When trigonal Zn6Se5Te (space group P3m1) is calculated with PBEsol, the shear modulus (Hill average) is 27.12 GPa, the Young's modulus (Hill average) is 70.94 GPa, the elastic constant C11 is 99.76 GPa, the elastic constant C12 is 46.27 GPa and the elastic constant C13 is 35.59 GPa.